DFT results

Within PBEsol+DMFT, BaNiSb (space group P213) is found to have a theoretical bandgap of 0.00 eV.
Within DFT-PBEsol, a (10-10) film of barium oxide (about 8 Å thick, with Sr for the outermost Ba) is found to have an ionization energy of 3.25 eV.
Within optB88-vdW, Ir2CoNiRh2Al8 (space group Imm2) (remark: doubtful: it includes the strain energy of another functional's geometry) is found to have a formation energy per atom of -0.79 eV per atom.
CdMg2Se5Zn2 (space group #160) was studied in DFT-r2SCAN, where its theoretical Eg (direct) equals 1.706 eV.
Within DFT-HSE06, the (110) surface of AgAuMgTi (space group #216) (6.8 Å film) is found to have a WF of 4.03 eV.
Zr5Ag (space group P4/mmm) was studied in DFT-PBEsol, where its volume per atom equals 21.3 Å³ per atom.
Within PET-OMAD-S (machine-learned potential), neutral N(i) in GaS3Te4Y8 (space group #166) (32-atom cell, from the pure elements) is found to have an E_f of -0.74 eV.
A neutral Ti-on-Si antisite (next to 1 Ni, 3 Si and 3 Ti) in Ti2CoNi2Si10 (space group R-3m) (45-atom cell, from the pure elements) was studied in DFT (LDA) (remark: doubtful: it includes the strain energy of another functional's geometry), where its E_f equals 1.58 eV.
Within DFT-PBEsol, the (010) surface of Ba2S3Y (space group #12) (12.6 Å film) is found to have a WF of 2.58 eV.
Within DFT-r2SCAN, the (001) surface of Fe5Co6Si (space group Immm) (11.8 Å film) is found to have a specific surface energy of 2.79 J m⁻².
Au2CsP (space group #63) was studied in TPSS, where its volume per atom equals 32.6 Å³ per atom.
S(O) (4-fold site) in LiO6ScSi2 clinopyroxene (space group #15) (1 in 24) was studied in DFT-HSE06, where its a-axis lattice constant equals 10.03 Å, its lattice constant b equals 9.039 Å, its cell parameter along the c axis equals 5.391 Å, its avg. dopant–NN distance equals 2.064 Å and its ΔV/V (per-atom volumes) equals 3.510 %.
As(P) (site 3 of 3) in AgLa2P4Pd3 (space group #115) (25% As) was studied in LAK, where its N(E) within ~0.4 eV of EF equals 0.327 states/eV per atom.
The (110) surface of Hf2Zn2Ga (space group Cmmm) (8.0 Å film) was studied in optB88-vdW, where its N(E) within ~0.2 eV of EF equals 0.850 states/eV per atom.
Within r2SCAN+D3(BJ), the (100) surface of Ag4Cu (space group #129) (11.4 Å film) is found to have a WF of 4.20 eV.
Within SevenNet-l3i5 (machine-learned potential), CHf3 (space group #182) is found to have a formation energy per atom of -0.56 eV per atom.
Neutral V(P) (9-fold site) in P4Ru6Y (space group #187) (33-atom cell, from the pure elements) was studied in DFT-PBEsol, where its E_f equals 5.65 eV.
Se(Sb) in Cs2LiSb (space group #63) (1 in 8) was studied in DFT-r2SCAN, where its a-axis lattice constant equals 11.69 Å, its lattice constant b equals 8.817 Å, its cell parameter along the c axis equals 6.700 Å, its average distance from the impurity site to the 2 nearest atoms equals 2.491 Å and its ΔV/V (per-atom volumes) equals -1.817 %.
GaPd2Sr2 (space group #71) was studied in MACE-MPA-0 (machine-learned potential), where its B0 equals 47 GPa.
Within DFT (LDA), the (010) surface of hafnium germanate (space group #18) (10.0 Å film) is found to have an electron affinity χ of 3.83 eV.
The (100) surface of GeHgTe4Tl2 (space group #121) (4.2 Å film) was studied in N12, where its electron affinity χ equals 4.09 eV.
Within DFT-r2SCAN, neutral V(Al) (site 2 of 3) in Al3GaN4 (space group #2) (32-atom cell) is found to have a mean outward relaxation of the nearest neighbours around the defect of 0.097 Å and a largest displacement of a host atom of 0.105 Å.
Neutral V(Sc) in AsBaO5Sc (space group #15) (32-atom cell) was studied in DFT-r2SCAN (remark: doubtful: the cell isn't fully relaxed), where its net spin magnetic moment per cell equals 3 μB and its largest local magnetic moment (spin contribution) equals 0.808 μB.
A sheet of PtSe4V (space group #12) (2 layers) was studied in HSE06+D3(BJ) (remark: doubtful: this k-mesh is coarse for a metal), where its ionization energy equals 5.62 eV.